Simulation summary

compound; space group; system; functional; ionization potential [eV]
In6HgCu6BaO14; No. 148; (12-32) slab; DFT (r2SCAN); 4.66
hafnium vanadium oxide Hf2V2O9; No. 64; (100) slab; DFT (r2SCAN); 7.79
PdMgTeO6; No. 150; (10-10) slab; DFT (r2SCAN); 7.21
lithium zinc aluminum antimonide LiZnAlSb2; No. 115; (112) slab; DFT (r2SCAN); 4.44
Zn3BN3; No. 176; (11-20) slab; DFT (r2SCAN); 4.53
potassium scandium selenide KScSe2; No. 166; (10-14) slab; DFT (r2SCAN); 4.80
Al2CS; No. 26; (010) slab; DFT (r2SCAN); 5.75
Zn4O7B2; No. 210; (211) slab; DFT (r2SCAN); 6.46
yttrium copper sulfide YCuS2; No. 62; (101) slab; r²SCAN+rVV10; 5.05
Si2AsH4; No. 148; (0001) slab; DFT (r2SCAN); 6.35
indium gallium arsenide In4GaAs5; No. 160; (11-20) slab; DFT (r2SCAN); 5.12
CNS2F5; No. 2; (001) slab; r²SCAN+rVV10; 7.28